Computed values

Crystal & Theory & Hirshfeld charge on the Ir in the first reactant [e] & O-H distance (reacting bond in the second reactant) [Å] & O-H Mayer bond order (reacting bond in the second reactant) & Hirshfeld charge on the O in the second reactant [e] \\
\hline
gas-phase oxidative addition IrCp(CO) + H2O → IrHCp(OH)(CO) & ωB97X-D3(BJ) & 0.03 & 0.96 & 1.00 & -0.33 \\